{"formula": "Ni2Pd3Pt2", "sg": "C2/m", "xc": "r2SCAN", "Ni 3d electron count per atom (filled states)": 8.6, "centroid of the occupied Ni 3d PDOS (EF = 0) [eV]": -2.26, "Pd 4d electron count per atom (filled states)": 9.3, "centroid of the occupied Pd 4d PDOS (EF = 0) [eV]": -2.95, "Pt 5d electron count per atom (filled states)": 9.0, "centroid of the occupied Pt 5d PDOS (EF = 0) [eV]": -3.17}
{"formula": "AgGa14Al", "sg": "P4/mmm, tetragonal", "xc": "r2SCAN", "Ag 4d electron count per atom (filled states)": 9.7, "centroid of the occupied Ag 4d PDOS (EF = 0) [eV]": -5.45, "Ga 4s electron count per atom (filled states)": 1.2, "centroid of the occupied Ga 4s PDOS (EF = 0) [eV]": -5.29, "Ga 4p electron count per atom (filled states)": 1.8, "centroid of the occupied Ga 4p PDOS (EF = 0) [eV]": -4.52}
{"formula": "Cs2Ag2Br5", "sg": "P4/mmm, tetragonal", "xc": "r2SCAN+rVV10", "Cs 5p electron count per atom (filled states)": 6.0, "centroid of the occupied Cs 5p PDOS (EF = 0) [eV]": -7.18, "Ag 4d electron count per atom (filled states)": 9.7, "centroid of the occupied Ag 4d PDOS (EF = 0) [eV]": -3.16, "Br 4p electron count per atom (filled states)": 5.6, "centroid of the occupied Br 4p PDOS (EF = 0) [eV]": -1.94}
{"formula": "BaCu2S3", "sg": "Immm, orthorhombic", "xc": "r2SCAN", "Ba 5p electron count per atom (filled states)": 6.0, "centroid of the occupied Ba 5p PDOS (EF = 0) [eV]": -12.77, "Cu 3d electron count per atom (filled states)": 9.5, "centroid of the occupied Cu 3d PDOS (EF = 0) [eV]": -2.74, "S 3p electron count per atom (filled states)": 5.0, "centroid of the occupied S 3p PDOS (EF = 0) [eV]": -3.06}
{"formula": "Li4Ir2GaSi", "sg": "P-4m2, tetragonal", "xc": "r2SCAN", "Ir 5d electron count per atom (filled states)": 8.4, "centroid of the occupied Ir 5d PDOS (EF = 0) [eV]": -2.69, "Ga 4s electron count per atom (filled states)": 1.3, "centroid of the occupied Ga 4s PDOS (EF = 0) [eV]": -7.14, "Ga 4p electron count per atom (filled states)": 2.5, "centroid of the occupied Ga 4p PDOS (EF = 0) [eV]": -3.18}
{"formula": "CsAuThTe3", "sg": "Cmcm", "xc": "r2SCAN+rVV10", "Cs 5p electron count per atom (filled states)": 6.0, "band center ε_5p − E_VBM of occupied Cs states [eV]": -8.69, "Au 5d electron count per atom (filled states)": 9.7, "band center ε_5d − E_VBM of occupied Au states [eV]": -3.93, "Th 6d electron count per atom (filled states)": 2.5, "Th 5f electron count per atom (filled states)": 0.6}
{"formula": "HfZrPdCu", "sg": "Amm2", "xc": "r2SCAN", "Hf 5d electron count per atom (filled states)": 3.0, "centroid of the occupied Hf 5d PDOS (EF = 0) [eV]": -2.32, "Zr 4d electron count per atom (filled states)": 3.1, "centroid of the occupied Zr 4d PDOS (EF = 0) [eV]": -2.09, "Pd 4d electron count per atom (filled states)": 9.1, "centroid of the occupied Pd 4d PDOS (EF = 0) [eV]": -4.26}
{"formula": "La2SiO4I2", "sg": "P-1", "xc": "r2SCAN+rVV10", "La 5d electron count per atom (filled states)": 1.2, "band center ε_5d − E_VBM of occupied La states [eV]": -3.37, "La 4f electron count per atom (filled states)": 0.2, "band center ε_4f − E_VBM of occupied La states [eV]": -2.49, "Si 3p electron count per atom (filled states)": 0.8, "band center ε_3p − E_VBM of occupied Si states [eV]": -5.22}
{"formula": "Al2SiSe", "sg": "I-42d, tetragonal", "xc": "r2SCAN", "Al 3p electron count per atom (filled states)": 1.7, "Si 3p electron count per atom (filled states)": 3.3, "band center ε_3p − E_VBM of occupied Si states [eV]": -1.71, "Se 4p electron count per atom (filled states)": 4.5, "band center ε_4p − E_VBM of occupied Se states [eV]": -3.90}
{"formula": "In3SbTe2", "sg": "I4/mmm", "xc": "r2SCAN+rVV10", "In 5s electron count per atom (filled states)": 1.4, "centroid of the occupied In 5s PDOS (EF = 0) [eV]": -5.02, "In 5p electron count per atom (filled states)": 1.6, "Sb 5s electron count per atom (filled states)": 1.6, "centroid of the occupied Sb 5s PDOS (EF = 0) [eV]": -9.16, "Sb 5p electron count per atom (filled states)": 3.4}
{"formula": "Mg6PtIn3", "sg": "Pnnm, orthorhombic", "xc": "r2SCAN", "Pt 5d electron count per atom (filled states)": 9.5, "centroid of the occupied Pt 5d PDOS (EF = 0) [eV]": -3.43, "In 5s electron count per atom (filled states)": 1.5, "centroid of the occupied In 5s PDOS (EF = 0) [eV]": -5.47, "In 5p electron count per atom (filled states)": 3.0, "centroid of the occupied In 5p PDOS (EF = 0) [eV]": -2.71}
{"formula": "CsHoZnTe3", "sg": "Cmcm, orthorhombic", "xc": "r2SCAN+rVV10", "Cs 5p electron count per atom (filled states)": 6.0, "band center ε_5p − E_VBM of occupied Cs states [eV]": -8.60, "Ho 5d electron count per atom (filled states)": 1.9, "Zn 3d electron count per atom (filled states)": 10, "band center ε_3d − E_VBM of occupied Zn states [eV]": -6.99, "Te 5s electron count per atom (filled states)": 1.8}
{"formula": "Sc2Ag4In3", "sg": "P-3m1", "xc": "r2SCAN", "Sc 3d electron count per atom (filled states)": 1.9, "centroid of the occupied Sc 3d PDOS (EF = 0) [eV]": -1.90, "Ag 4d electron count per atom (filled states)": 9.8, "centroid of the occupied Ag 4d PDOS (EF = 0) [eV]": -5.44, "In 5s electron count per atom (filled states)": 1.2, "centroid of the occupied In 5s PDOS (EF = 0) [eV]": -6.18}
{"formula": "Cu6OF11", "sg": "P1, triclinic", "xc": "r2SCAN", "Cu 3d electron count per atom (filled states)": 9.1, "band center ε_3d − E_VBM of occupied Cu states [eV]": -2.23, "O 2p electron count per atom (filled states)": 5.0, "band center ε_2p − E_VBM of occupied O states [eV]": -2.53, "F 2p electron count per atom (filled states)": 5.7, "band center ε_2p − E_VBM of occupied F states [eV]": -4.47}
{"formula": "Pd5Se", "sg": "Cmmm", "xc": "r2SCAN", "Pd 4d electron count per atom (filled states)": 9.3, "centroid of the occupied Pd 4d PDOS (EF = 0) [eV]": -2.56, "Se 4p electron count per atom (filled states)": 4.1, "centroid of the occupied Se 4p PDOS (EF = 0) [eV]": -5.36}
{"formula": "YAu2Zn", "sg": "Fm-3m", "xc": "r2SCAN", "Y 4d electron count per atom (filled states)": 2.5, "centroid of the occupied Y 4d PDOS (EF = 0) [eV]": -3.01, "Au 5d electron count per atom (filled states)": 9.6, "centroid of the occupied Au 5d PDOS (EF = 0) [eV]": -4.88, "Zn 3d electron count per atom (filled states)": 10, "centroid of the occupied Zn 3d PDOS (EF = 0) [eV]": -7.44}